First-principles data

Task: estimate the revM11 result for Pb3ZnS2Se2 in R3m, no. 160 (lattice fixed to that of Pb3CdS2Se2).
Answer: theoretical band-gap energy 5.7 eV

Q: What does PET-MAD-S 1.6 (machine-learned potential) give for Cs2AgTaSe4 in Fddd?
A: The atomic volume is 36 A^3/atom.

Task: estimate the DFT-PBEsol result for CoNi7 in Fm-3m, no. 225.
Answer: density of electronic states g(E) within roughly 0.2 eV on either side of the Fermi level 1.543 states/eV per atom, spin polarization near EF -80.43 %, Voigt–Reuss–Hill shear modulus 111.7 GPa, VRH-averaged elastic modulus E 289.1 GPa, C11 324.8 GPa and C12 187.9 GPa

Q: What does r2SCAN+SOC give for CuPd3 in I4/mmm, no. 139?
A: The atomic volume is 14 A^3/atom.

Task: estimate the DFT-PBEsol result for ZnYSn2 in P4/mmm.
Answer: product of resistivity and electron mean free path, averaged over directions 10.13 10⁻¹⁶ Ω m², in-plane ρλ product 9.658 10⁻¹⁶ Ω m², ρ × λ parallel to the c axis 11.23 10⁻¹⁶ Ω m², Hill-averaged Poisson ratio 0.326, longitudinal sound speed in the polycrystalline material 3.793 km s⁻¹ and shear sound speed (polycrystalline) 1.927 km s⁻¹

Q: What does DFT-HSE06 give for CuBiOTe in P4/nmm, no. 129 (+0.75% uniaxial strain parallel to [100])?
A: The atomic volume is 20 A^3/atom.

Task: estimate the DFT-r2SCAN result for In4AsPBi2 in I-4, no. 82.
Answer: unit-cell edge length a 6.391 Å, cell length c 12.64 Å, calculated density 6.325 g cm⁻³, average nearest-neighbor distance 2.676 Å, smallest first-neighbour distance of phosphorus 2.588 Å and d_max from P to its first coordination shell 2.588 Å

When InP (cubic, F-43m) is measured, the band gap is 1.34 eV (293 K).
Q: What does r2SCAN+SOC give for rock-salt InP in Fm-3m?
A: The theoretical band-gap energy is 0.0 eV.

Task: estimate the DFT-PBEsol result for Pt2Cu2AsPS4 in Cm, no. 8 (4 GPa).
Answer: lowest optical-branch frequency at the BZ center (negative for an imaginary mode) 84.00 cm-1

Q: What does DFT-PBEsol give for lithium indium ditelluride in P-3m1, no. 164 (4 GPa) (remark: without LO-TO splitting)?
A: The highest Γ-point phonon frequency is 304 cm-1.

Task: estimate the r2SCAN+rVV10 result for CoNiB2 in Pmn2_1, no. 31.
Answer: formation energy -0.3 eV per atom

Q: What does r2SCAN+D3(BJ)-ATM give for La2LuScO6 in P2_1/c, no. 14 (remark: doubtful: it includes the strain energy of another functional's geometry)?
A: The formation energy is -3.8 eV per atom.

Q: What does DFT-r2SCAN give for RbLi2InCl6 in R-3, no. 148?
A: The static relative permittivity is 7.

Q: What does HSE06+BSE give for HfSnO4 in Cmmm, no. 65 (under biaxial strain of -0.75% in the (100) plane)?
A: The RI at 589 nm (incl. excitons) is 2.073.

Task: estimate the PET-OMAD-S (machine-learned potential) result for MgPb2S3 in Immm, no. 71 (remark: without LO-TO splitting).
Answer: highest Γ-point phonon frequency 243 cm-1

Task: estimate the PET-OMAD-S (machine-learned potential) result for Sr2CdC3N6 in C2/m, no. 12.
Answer: atomic volume 15 A^3/atom